First-principles data

- monoclinic hafnium(IV) oxide (P2₁/c, monoclinic), Ti at the Hf position next to the F interstitial (Ti_Hf–Fᵢ), charge -2, spin 1/2, about C1 symmetry, nucleus: Hf with 7 O at 2.04 to 2.25 Å, 3.47 Å from the atom with the most spin: PBEsol on HSE06 geometries (remark: hardly checked against measurements for such a metal; the isotropic part lacks core polarization) Hf-177 isotropic HFCC 6.12 MHz, axial part (A∥ − A_iso)/2 of the ¹⁷⁷Hf hyperfine tensor -0.12 MHz